Simulation summary

| formula | case | theory | remark | ⁶⁷Zn quadrupolar coupling constant C_Q [MHz] |
|---|---|---|---|---|
| amorphous In-Zn oxide (In:Zn = 1:5) | Zn atom (bonded to 5 O at 1.94 to 2.21 Å), defect-free, quenched sample 4 | HSE06 on r²SCAN geometries | such values missed their lab check; a learned potential made the glass | -19.2 |
| amorphous Ga-Zn oxide (Ga:Zn = 1:5) | Zn atom (bonded to 4 O at 1.93 to 2.12 Å), defect-free, quenched sample 4 | HSE06 on r²SCAN geometries | such values missed their lab check; a learned potential made the glass | 19.1 |